Within r2SCAN+rVV10, C19H14Cl2N2O (P-1) is found to have an effective hole mass along a direction 6° from the a axis of 4.9 m₀ and a m*_h (23° off [1−1−1]) of 33 m₀. Within r2SCAN+U+rVV10, RbK2Cu2Cl6 (C2/m) is found to have a n(Cl 3p) per atom summed over filled states of 5.7 and an occupied Cl 3p band center relative to the Fermi level of -2.67 eV. Within r2SCAN+U, Ba2CaCuFe2F14 (C2/c) is found to have a bulk modulus B_0 of 57 GPa. RbSrInCl6 (P-31c) was studied in r2SCAN with spin–orbit coupling, where its energy separation of the spin-split valence bands equals 0.00 meV, its spin-splitting parameter α of the valence band equals 0.00 eV Å, its CB spin splitting equals 0.00 meV and its CB spin-splitting coefficient α equals 0.00 eV Å.